Simulation summary

Sr<sub>3</sub>As<sub>4</sub> (space group Fdd2) was studied in r2SCAN+rVV10, where its effective hole mass parallel to a equals 1.2 m₀, its m*<sub>h</sub>,∥c equals 1.3 m₀ and its hole mass along the b-axis equals 2.8 m₀.
Within r²SCAN, In<sub>2</sub>Au<sub>4</sub>La<sub>3</sub> (space group C2/m) is found to have a N(E<sub>F</sub>) of 0.65 per eV per atom.